## monoclinic HfO2 in P21/c, Mg on Hf's site next to S on O's site, charge +1, spin 1/2, on the O site with 3 Hf at a mean 2.08 Å, about C1 symmetry, nucleus: O with 3 Hf at 2.07 to 2.13 Å and 1 S at 2.36 Å, 2.36 Å from the atom with the most spin
r²SCAN on HSE06 geometries results
remark: this charge is never the stable one
C$_Q$(¹⁷O): -1.57 MHz
integrated spin magnetization in the atom's Voronoi volume: 0.062 electrons

## HfZrO4 in Pc, Ga on Hf's site next to Ta on Hf's site, polar orthorhombic phase, Hf and Zr in alternate (001) planes, charge +1, spin 1/2, about C1 symmetry, nucleus: O with 2 Zr at 2.04 to 2.15 Å and 1 Hf at 2.14 Å, 2.83 Å from the atom with the most spin
r²SCAN on HSE06 geometries results
remark: a lower, rearranged state exists
C$_Q$(¹⁷O): 1.97 MHz
integrated spin magnetization in the atom's Voronoi volume: 0.016 electrons

## sapphire (Al$_2$O$_3$), Ag$_{\mathrm{i}}$ defect, charge 0, spin 1/2, about C3 symmetry, nucleus: O with 4 Al at 1.86 to 1.99 Å, 3.39 Å from the atom with the most spin, mean of 3 alike
r²SCAN on HSE06 geometries results
remark: this charge is never the stable one
C$_Q$(¹⁷O): 2.31 MHz
integrated spin magnetization in the atom's Voronoi volume: 0.006 electrons

## monoclinic ZrO2 in P21/c, C on O's site next to Sr on Zr's site, charge -1, spin 1/2, on the O site with 3 Zr at a mean 2.09 Å, about C1 symmetry, nucleus: O with 1 C at 1.44 Å and 3 Zr at 2.22 to 2.25 Å, 1.44 Å from the atom with the most spin
r²SCAN on HSE06 geometries results
C$_Q$(¹⁷O): -6.91 MHz
integrated spin magnetization in the atom's Voronoi volume: 0.076 electrons